At the r²SCAN+rVV10 level, formerly bare GaN(10-10) after exchanging 2.0 N per nm² for Br at 3 Br per N (0.99 nm² cell) shows an initial-state mean Bader charge of the surface gallium atoms that go on to bond 1 added Br of 1.59 e, a mean QTAIM (Bader) atomic charge of surface Ga in the modified surface, 1 added Br attached of 1.61 e, an average backbond length to N before the modification for surface Ga bound to 1 of the added Br (intact backbonds only) of 1.895 Å and an average backbond length to N after the modification for surface Ga bound to 1 of the added Br (intact backbonds only) of 1.932 Å.

At the r²SCAN+rVV10 level, the etch step (*Ge)GeCl3 + Cl(g) → *Ge• + GeCl4(g) (Cl• breaking the last Ge-Ge back bond; once the site has reacted with 2 HCl) on Ge(111) terminated with one H per outermost Ge atom (1.25 nm² cell) shows a difference in zero-point energy between the transition state and the adsorbed state (TS minus adsorbed) of 0.01 eV.

At the PBE0-D3(BJ)/SMD//B3LYP-D4 level, Ge(GeH3)2(OH)-GeH3 as a germanium cluster model, Ge-Ge bond oxidized by H2O2(aq) with F⁻(aq) (3 further explicit waters, etchant at 1 mol/L, its parts already together, multistep oxidation) (remark: this method missed its lab check) shows a Gibbs free energy of the reactant complex relative to the separated reactants at 25 °C of 6.7 kJ mol⁻¹, a Gibbs free energy of the intermediate (adduct) relative to the separated reactants at 25 °C of 74.9 kJ mol⁻¹, a Gibbs energy at 25 °C of the second activated complex (formation of Ge–O, scission of Ge–Ge and O–O, transfer of hydrogen) taking the separated reactants as zero of 113.3 kJ mol⁻¹ and a Gibbs energy ΔG of the post-reactive complex relative to the reactants at infinite separation (25 °C) of -336.3 kJ mol⁻¹.

According to DD-RSH-CAM, a Co-for-Al substitution in cubic InAl3P4 in P-43m (an ordered alloy) has a shortest Co–P separation, defect charge +1 of 2.43 Å, a Co dopant offset from the lattice site at q = +1 of 0.00 Å, a shortest Co–P separation, defect charge 0 of 2.41 Å, a Co dopant offset from the lattice site at q = 0 of 0.04 Å, a shortest Co–P separation, defect charge -1 of 2.43 Å and a Co dopant offset from the lattice site at q = -1 of 0.00 Å.

According to r²SCAN, an O atom (neighbours Ga at 1.93 Å (which has 5 O), In at 2.13 Å (5 O), In at 2.14 Å (5 O); 2.8 Å from the defect) at an O vacancy (charge 0; the missing O was bonded to 2 In and 1 Ga; nearest metals Ga at 1.7 Å, In at 1.9 Å, In at 2.4 Å, In at 3.0 Å and Ga at 3.1 Å) in amorphous In-Ga oxide (In:Ga = 2:1) (remark: not checked against measurements; a learned potential made the glass; with the core hole its sign may differ) has an initial-state O 1s binding energy relative to the average for oxygen in the defect-free film of -0.14 eV and an O 1s binding energy shift in the initial-state approximation, relative to the same atom without the defect of 0.41 eV.

According to r²SCAN+rVV10, an As_2O≡Ga• centre near the interface of Al2O3 on Ga-terminated GaAs(001) (0.8 Å into the GaAs from interface 1, the upper cation-terminated (001) face of GaAs against Al2O3, total charge 0, reaction: among the atoms of Ga-H + HF, a step that breaks Ga-H, Al-O, Al-O, O-Al and F-H and forms Ga-O, O-Al, O-Al, Al-F, Al-F, Al-O, Al-O and H-H) (remark: one path at one site in one model; a more direct path may be much lower; the products have a lower arrangement; not checked against measurements) has a backward barrier of 1.39 eV.

According to r²SCAN, chromium interstitial in amorphous Si3N4 (charge +2, mean over cells' lowest sites) (remark: this method missed its lab check; a learned potential made the glass; the guest binds to a flaw of the glass in some cells) has a NN distance around Cr of 1.98 Å.

At the HSE06 on r²SCAN+rVV10 geometries level, wurtzite AlN with Li on 4.17% of the cation sites and Si on 8.33% of the cation sites (stress-free, one quasi-random Al42Si4Li2N48 cell, uniform polarization reversal through the layered hexagonal structure) shows a computed Eg (at the transition state) of 4.48 eV.

At the r²SCAN level, an H atom (of a hydroxyl; nearest O at 0.991 and 1.85 Å; its O has In at 2.14 Å (which has 5 O), In at 2.30 Å (5 O), In at 2.34 Å (5 O)) at an O vacancy holding two H (charge +2; as one H on metal and a hydroxyl; the missing O was bonded to 4 In; nearest metals In at 2.1 Å, In at 2.3 Å, In at 2.5 Å, In at 2.6 Å and Ga at 3.3 Å) in a-InGaZnO (In:Ga:Zn = 4:1:1) (remark: such values missed their lab check, which had only other elements; a learned potential made the glass) shows a ²H quadrupolar coupling constant (C_Q) of 0.218 MHz and a η (EFG) of 0.06.

According to HSE06 (partly with r²SCAN force constants) + T-matrix and Boltzmann transport, an As-for-In substitution in rhombohedral ZnInGaO4 in R3m (ordered model, charge +2, no free-carrier scattering, 1e20 defects/cm³) (remark: the same calculation in r2SCAN missed its lab check on dopants that give free carriers; the real, disordered material conducts heat much less well) has an average mass-only phonon-defect scattering rate at 3 THz of 10 ns⁻¹.

At the r²SCAN+rVV10 level, the etch step F2(g) → 2 F (together on a further Si), with the surface's Si-Si and Si-H parted, and Si-H formed (the first reaction of F2 near the Si-Si dimer bond of (*Si)2(*SiH)SiF) on Si(100)-(2×1):H with one H on each dimer atom (1.18 nm² cell) (remark: not checked against measurements) shows an adsorption energy E_ads prior to reaction, with negative values for exothermic adsorption of -0.14 eV.

According to TASK, N on O's site near the interface of amorphous SiO2 on amorphous InGaZnO4 (2.5 Å into the amorphous InGaZnO4 from interface 1, at a site bonded to 1 Ga + 1 In + 1 Zn) (remark: one site in one model; a metastable level in HSE06; the glass itself may hold the carrier; a nearby site is lower; a lower state of another sort isn't counted; includes a wider rearrangement of the stack; not converged with the cell's size; the same calculation in HSE06 missed its lab check) has a (+3/+2) charge transition level above the VBM of amorphous InGaZnO4 of 0.75 eV.